crystal & space group & functional & energy of formation [eV/atom] \\
\hline
rhombohedral Nb$_2$PbO$_6$ & R3m & HSE06 hybrid DFT & -2.44 \\
MgLu$_4$Ge$_4$ & Pnma & r2SCAN meta-GGA & -0.83 \\
hexagonal Dy$_{3}$CuSiS$_{7}$ & P6$_{3}$ & r2SCAN meta-GGA & -1.78 \\
ZnCu$_2$GeSe$_4$ & I$\bar{4}$ & r2SCAN meta-GGA & -0.44 \\
RhMn$_2$ & Cmcm & r2SCAN meta-GGA & -0.39 \\
Ge$_8$Se$_7$S & P$\bar{1}$ & r²SCAN+rVV10 & -0.22 \\
Ti3Cu2 & I4/mmm & r2SCAN meta-GGA & -0.09 \\
Pt$_3$Y$_5$ & P6$_3$/mcm & r2SCAN meta-GGA & -1.05 \\
GaHfCo$_2$ & Fm$\bar{3}$m & r2SCAN meta-GGA & -0.46 \\
Ca$_2$SiSe$_4$ & Pnma & r2SCAN meta-GGA & -1.55 \\
CoTaP & Pnma & r2SCAN meta-GGA & -0.80 \\
Sc3InN2 & P63/mmc & r2SCAN meta-GGA & -1.64 \\
Sn$_4$Au$_4$Ba$_3$ & Immm & r2SCAN meta-GGA & -0.70 \\
Ta$_4$Ca$_5$O$_{15}$ & P$\bar{3}$c1 & r²SCANh & -3.28 \\
AlSiCN & P3m1 & r²SCAN+rVV10 & -0.96 \\
Cr$_2$AgYO$_8$ & I$\bar{4}$m2 & r²SCAN+U & -2.03 \\
LaAuO2 & P63/mmc & r2SCAN meta-GGA & -2.37 \\
TaMnCu$_6$Te$_8$ & F$\bar{4}$3m & r2SCAN meta-GGA & -0.25 \\
triclinic NbBiO$_4$ & - & r2SCAN meta-GGA & -2.30 \\
MgCu$_2$GeTe$_3$S & Cm & r²SCAN+rVV10 & -0.39 \\
CdLi$_2$GeO$_4$ & Pmn2$_1$ & HSE06 hybrid DFT & -1.83 \\
ScInS3 & R3c & r²SCAN+rVV10 & -1.45 \\
Pd$_{12}$Te & R$\bar{3}$ & GGA-PBEsol & -0.11 \\
BaHgSnS4 & Ama2 & HSE06 hybrid DFT & -1.00 \\